Computed values

compound  space group  case  functional  remark  result
polar Pca2₁ phase of HfO2 with 12.5 cat.% Al and compensating vacancies on 3.12% of O sites  -  ε_xx = ε_yy = 0% referred to the polar phase's (111) plane, this phase's own lowest-energy orientation, one SQS realization, Hf28Al4O62  HSE06 on r2SCAN+rVV10 geometries  not checked against measurements; a more distorted form of the stress-free polar phase is lower  energy relative to the polar orthorhombic Pca2_1 film 0.0 meV per formula unit
monoclinic HfO2  P21/c  Tc on Hf's site, charge +1, spin 1, about C1 symmetry, nucleus: O with 1 Tc at 1.97 Å and 2 Hf at 2.11 to 2.15 Å, 1.97 Å from the atom with the most spin  r2SCAN on HSE06 geometries  in a test radical the isotropic part was over 25% off the all-electron value  Fermi contact hyperfine coupling a_iso of ¹⁷O -6.65 MHz; ¹⁷O dipolar hyperfine coupling T (A∥ = a_iso + 2T) -6.45 MHz
perovskite phase of NaTaO3  -  P-1 phase, (110) film, biaxial strain of 0%, a ≤ b in pseudocubic notation  LDA  the same calculation in PBEsol on the r2SCAN+rVV10 structure missed its lab check  high-frequency dielectric constant along a 5.29; relative permittivity at optical frequencies for E ∥ b 5.31; high-frequency dielectric constant along c 5.29
pristine AlN(10-10)  -  ordered monolayer of the sulfonic acid C10H5F17O3S (R-SO3H → RSO3* + H*, R = 1H,1H,2H,2H-perfluorodecyl, H* on a surface anion), coverage 2.16 molecules nm⁻², 1 per surface cell  rev-vdW-DF2  not checked against measurements  per-molecule reaction energy ΔE_r (from the uncoated surface and gaseous reactant, ΔE_r < 0 favorable) -5.55 eV; ΔE_rxn per unit area (vs uncoated surface + gas, negative if exothermic) -12.0 eV/nm²
SrO-ended tetragonal SrTiO3(001) after HCl adsorption at 5.0 per nm² on the bare surface  -  1.21 nm² supercell  r2SCAN+rVV10  a rebuilt layer, which a real surface needn't reach; from a provisional projection  mean ICOHP of the intact back bonds to Sr, Ti before the modification (surface O bonded to 1 H of the added atoms) -2.21 eV; mean ICOHP of the intact back bonds to Sr, Ti after the modification (surface O bonded to 1 H of the added atoms) -1.49 eV
amorphous In-Ga-Zn oxide (In:Ga:Zn = 2:1:3)  -  In atom (bonded to 5 O; 3.05 Å from the defect) at an O vacancy (charge +2; the missing O was bonded to 2 In and 1 Zn; nearest metals Zn at 2.3 Å, In at 2.3 Å, In at 2.8 Å, In at 3.1 Å and In at 3.2 Å)  r²SCAN  not checked against measurements; a learned potential made the glass; without the cell's charged background, about 0.2 eV higher per unit of positive charge; with the core hole its sign may differ  initial-state In 1s core-level shift (CLS) from the mean In binding energy in the defect-free film -0.25 eV; In 1s BE shift (initial state only, same atom, defective minus pristine) -0.03 eV
initially clean Cu(111) with 1.5 S atoms added per nm²  -  recoil ejection of CuS from the surface, kick along the outward normal to the group CuS as a whole with ligands that it shared with its neighbours, which has 9 Cu-Cu and 2 S-Cu bonds to the surface and whose Cu lies 1.60 Å below the highest atom, 0.66 nm² cell at 0 K  PBEsol on r2SCAN geometries  the same calculation in r2SCAN missed its lab check on differences between elements' cohesive energies  unrelaxed binding energy of CuS (cost of removal as a neutral unit, all atoms fixed) 6.58 eV
4H-silicon carbide  -  C on the Si site complexed with substitutional Mg on the Si site, 4H polytype, charge state +1, point group Cs  r²SCAN  the ground state's spin is unsure  d_min(C–C) at the defect 1.427 Å; total spin magnetic moment 3 Bohr magnetons